Calculated properties

| Compound | Space group | Method | Shear modulus G [GPa] | Young's modulus E [GPa] | Poisson ratio (ν) | Mass per unit volume [g/cm3] | Bulk modulus B [GPa] | Universal anisotropic index |
|---|---|---|---|---|---|---|---|---|
| hexagonal Hf3Ir2CuAl3 | P-62m, #189 | r2SCAN | 81.5 | 211 | 0.29 | 11.8 | 169 | 1.0 |
| tetragonal MoPt9Al2 | P4/mmm, #123 | r2SCAN | 97.4 | 259 | 0.33 | 17.7 | 254 | 0.24 |
| hexagonal CeCo3B2 | P6/mmm, #191 | r2SCAN | 125 | 311 | 0.24 | 8.53 | 203 | 0.19 |
| Sr2Rh4PtB4 | Fmmm | r2SCAN | 89.1 | 227 | 0.27 | 8.66 | 165 | 0.25 |